- Ca2PbSi3O9 (space group P-1), temperature: 300, mass of: Pb, mass: 137.3: Boltzmann equation in r2SCAN, with Pb's mass set to 137.3 wave-like tunneling fraction of the lattice thermal conductivity at 300 K from the Boltzmann transport equation in r2SCAN with the mass of one element altered 20.53 %, Γ_4ph/Γ_total of heat-carrying phonons at 300 K (r2SCAN, BTE, mass of one element changed) 8.2 %, Λ50 at 300 K (phonon BTE, r2SCAN, mass of one element changed) 25.3 nm, a-axis lattice thermal conductivity κ_lat at 300 K with mass substitution on one element (r2SCAN, phonon BTE) 2.07 W m⁻¹ K⁻¹, κl,b (300 K, BTE, r2SCAN, mass substitution on one element) 2.06 W m⁻¹ K⁻¹, lattice thermal conductivity along the c axis at 300 K (BTE, r2SCAN, one element's mass modified) 1.68 W m⁻¹ K⁻¹
- (10-17) ErCaTe2 surface (space group R-3m, no. 166): r2SCAN+rVV10 surface energy per unit area 0.7 J m-2